First-principles data

bare β-Si3N4(0001), N atom (bonded to 2 H and C, and to Si of the surface) of intact adsorbed aniline, coverage 0.67 per nm²
functional: r2SCAN+rVV10
remark: the surface is metastable, as it has a lower form
shortest bond length N-H: 1.02 Å
longest bond length N-H: 1.03 Å
bond length N-C: 1.46 Å
bond length N-Si (to the surface): 1.88 Å
height above the adsorbate-free surface's top heavy atom: 1.3 Å